{"formula": "HfF4 surface with (100) orientation", "case": "ligand transfer F* + Ga(CH3)3 → CH3* + GaF(CH3)2, which hands CH3 to a top Hf atom (originally bonded to 6 F), 1.52 nm² surface cell", "xc": "r²SCAN+rVV10", "zero-point energy correction to the activation barrier, relative to the adsorbed state [eV]": -0.02, "change in zero-point energy from the separated reactants to the transition state [eV]": 0.07, "ZPVE correction to the adsorption energy before reaction [eV]": 0.09, "change in zero-point energy from the separated reactants to the separated products [eV]": -0.02}
{"formula": "cubic indium sesquioxide", "case": "Al_In-Mg_In, charge 0, spin 1/2, on the In site with 6 O at a mean 2.18 Å and the In site with 6 O at a mean 2.19 Å, about C1 symmetry, nucleus: In with 6 O at 2.13 to 2.35 Å, 2.35 Å from the atom with the most spin", "xc": "DD-PBE0 on HSE06 geometries", "remark": "a lower, rearranged state exists; the isotropic part lacks core polarization", "A_iso(¹¹⁵In) [MHz]": -36.7, "axial hyperfine parameter b for indium-115 (with A∥ = a + 2b) [MHz]": -1.96}
{"formula": "zinc-blende indium monophosphide", "case": "Se_P-V_P, charge +1, spin 1/2, about C1 symmetry, nucleus: P with 4 In at 2.54 to 2.57 Å, 6.46 Å from the atom with the most spin", "xc": "DFT-HSE06", "remark": "this charge is never the stable one; the isotropic part lacks core polarization", "³¹P Fermi contact hyperfine constant [MHz]": 139, "³¹P anisotropic hyperfine coupling constant b (A∥ = a + 2b) [MHz]": 18.4}
{"formula": "OH-terminated α-cristobalite SiO2(101) with 4.9 single Si-OH groups per nm²", "case": "band of the Hf-O stretch of O bonded to Hf and Zn (mixed with the motion of the slab's own bonds; one mode per cell) at the reacting site after the step Zn-O-H* + Hf(NMe2)4 → Zn-O-Hf(NMe2)3* + HNMe2 (earlier: ZnMe2 binds at O-H and loses Me as CH4, then H2O replaces the grafted group's Me with OH, releasing CH4), cell area 1.6 nm²", "xc": "r²SCAN+rVV10", "remark": "not checked against measurements; the product may have lower forms; less sure, as it couples to atoms that were held", "IR band intensity per simulation cell (electric field along the surface normal) [km/mol]": 180}